DFT results

With r2SCAN, we obtain for an O atom (bonded to 2 In, 1 Ga and 1 Zn; 3.65 Å from the defect) at an O vacancy (charge +2; the missing O was bonded to 2 In and 2 Ga; nearest metals Ga at 2.2 Å, In at 2.3 Å, Ga at 2.3 Å, In at 2.7 Å and Zn at 3.0 Å) in amorphous InGaZnO4 (a-InGaZnO4) (remark: such values missed their lab check; a learned potential made the glass; includes a lasting rearrangement of the glass) a C_Q(¹⁷O) of -3.32 MHz and an EFG asymmetry parameter η of 0.42.